HSE06 run on BiBTeO₅ (P1, No. 1) finished: computed VBM–CBM gap = 3.60 eV
r²SCAN run on Mg3Co2O6 (C2/m) finished: cell volume per atom = 9.1 Å³/atom
r²SCAN run on La2Ir3Ge4 (Cmcm) finished: cell volume per atom = 19.6 Å³/atom
r²SCAN+rVV10 run on IrTeI (C2/m, No. 12) finished: formation energy = -0.22 eV atom⁻¹